Within optB88-vdW, KGaSiS₄ in No. 82 (ordered, space group I-4, 33% unlike pairs) (remark: doubtful: it includes the strain energy of another functional's geometry) is found to have a total energy with respect to the I-4 configuration with 100% unlike-atom pairs of 64.17 meV per atom. Within MS1, LiBGeS4 in C2 (remark: doubtful: it includes the strain energy of another functional's geometry) is found to have a total energy with respect to the I-4 configuration with 100% unlike-atom pairs of 141.2 meV per atom. Within PBEsol+D3(BJ), KNaCdSnS4 in C2 (remark: doubtful: it includes the strain energy of another functional's geometry) is found to have a total energy with respect to the I-4 configuration with 100% unlike-atom pairs of 43.02 meV per atom. NaAlSiO4 in C2 was studied in r2SCANh (remark: doubtful: it includes the strain energy of another functional's geometry), where its total energy with respect to the I-4 configuration with 100% unlike-atom pairs equals 41.11 meV per atom. Within DFT-r2SCAN, CsRbOsO₄ in No. 82 (ordered, space group I-4, 78% unlike pairs) is found to have a total energy with respect to the I-4 configuration with 100% unlike-atom pairs of -0.018 meV per atom.